Y7ScO12 (#15)
functional: hybrid DFT (HSE06)
calculated electronic band gap: 5.5 eV

YSc3O6 (P21/m)
functional: hybrid DFT (HSE06)
calculated electronic band gap: 4.3 eV

LaMnSbO6 (#149)
functional: DFT (r2SCAN)
calculated electronic band gap: 2.6 eV

Ga4Sb3P (P-43m), start: r²SCAN
functional: GW (G₀W₀@r²SCAN)
calculated electronic band gap: 0.6 eV